Calculated properties

B3Co2 (space group P63/mmc, no. 194) was studied in TPSS (remark: doubtful: it includes the strain energy of another functional's geometry), where its ΔE_f equals -0.11 eV atom⁻¹.

Fe7Pt (space group Pmmm) was studied in rVV10, where its ΔE_f equals 0.00 eV atom⁻¹.

Pb4Sn2STe5 (space group P3m1) was studied in DFT (LDA), where its ΔE_f equals -0.35 eV atom⁻¹.

CdO3Pb (space group R-3, no. 148) was studied in DFT-PBEsol, where its ΔE_f equals -1.03 eV atom⁻¹.

LaSc2ZnN (space group P4/mmm) was studied in hybrid DFT (HSE06), where its ΔE_f equals -0.81 eV atom⁻¹.

Within WC, Sr6Pt2Au (space group P-31m) (remark: doubtful: it includes the strain energy of another functional's geometry) is found to have a ΔE_f of -0.58 eV atom⁻¹.

Within DFT (r2SCAN), C4Ge4La (space group P-6m2, no. 187) is found to have a ΔE_f of 0.67 eV atom⁻¹.

IrV2 (space group Fd-3m, no. 227) was studied in optB88-vdW (remark: doubtful: it includes the strain energy of another functional's geometry), where its ΔE_f equals -0.32 eV atom⁻¹.

C7SiSn2 (space group Cm, no. 8) was studied in DFT (r2SCAN), where its ΔE_f equals 0.90 eV atom⁻¹.

ordered Ga0.5Al0.5N (space group P3m1, no. 156) (P3m1 ordered phase, 12% dissimilar pairs) was studied in DFT-PBEsol, where its ΔE_f equals -1.07 eV atom⁻¹.

BeHg3S4 (space group I-42m, no. 121) was studied in DFT (r2SCAN) (remark: doubtful), where its ΔE_f equals -0.43 eV atom⁻¹.

Within r2SCAN+rVV10, Mn4Ta5W (space group P4/mmm, no. 123) is found to have a ΔE_f of -0.13 eV atom⁻¹.